Computed values

Cu (111) [Fm3̄m]/Ta₂C (0001) [P3̄m1]
functional: r2SCAN+rVV10
work of separation: 4.54 J/m²
shortest distance across: 2.47 Å
contact potential: -0.221 eV

TaGe₂ (101̄1) [P6₂22]/NbPd₃ (112) [I4/mmm]
functional: r2SCAN+rVV10
work of separation: 3.25 J/m²
shortest distance across: 2.36 Å
contact potential: -0.232 eV